DFT results

* Na2ScInCl6 (space group R3): r2SCAN meta-GGA ΔH<sub>f</sub> -2.00 eV atom⁻¹
* Mn<sub>5</sub>Fe (space group #189), applied [11-20]–[1-100] shear of +2.25%: DFT (PBEsol) softest optical mode frequency at q = 0 (negative if unstable) 138.9 1/cm
* RbKZn<sub>2</sub>P<sub>2</sub> (space group #164): DFT-LDA cell volume per atom 23.4 Å^3/atom
* In<sub>5</sub>AlP<sub>2</sub>As<sub>4</sub> (space group #146): DFT (PBEsol) bulk modulus K 62 GPa
* Hf2WIn (space group P4/mmm): DFT (PBEsol) cell volume per atom 19.5 Å^3/atom
* VIr5 (space group Cmmm): DFT (PBEsol) (remark: doubtful: it relaxed to a cell whose proportions differ from the given one's by over 8%) density of states within about 0.4 eV of the Fermi energy 0.736 states/eV per atom
* bismuth oxyselenide (space group #139): PET-OMAD-S (machine-learned potential) elastic constant C<sub>44</sub> 11.13 GPa, ν<sub>VRH</sub> 0.339, speed of sound (longitudinal, polycrystalline) 3.589 km s⁻¹, S-wave velocity of the polycrystalline material 1.772 km s⁻¹, θ<sub>D</sub>^el 225.2 K; vs lab value: Poisson's ratio = 0.36, longitudinal speed of sound = 3541 m/s, transverse speed of sound = 1637 m/s, or 1.637 km/s
* Cd<sub>3</sub>Pt<sub>4</sub>Hg (space group #139), at the lattice parameters of Cd<sub>3</sub>Pt<sub>4</sub>Zn: r2SCAN meta-GGA (remark: without LO-TO splitting) highest Γ-point phonon frequency 190 1/cm
* Sn<sub>2</sub>PtSe<sub>6</sub> (space group #164): r2SCAN meta-GGA (remark: doubtful: it includes the strain energy of another functional's geometry) ΔH<sub>f</sub> -0.44 eV atom⁻¹
* In<sub>2</sub>ZrF<sub>6</sub> (space group #164), biaxially strained by -3.6% in the (0001) plane, cell otherwise fixed: optB88-vdW theoretical bandgap energy 3.59 eV
* CoCu<sub>5</sub> (space group #123): MEAM (force field) (remark: without LO-TO splitting) highest Γ-point phonon frequency 223 1/cm
* YZr<sub>3</sub>Al<sub>8</sub> (space group #160): MACE-MPA-0 (machine-learned potential) cell volume per atom 18.3 Å^3/atom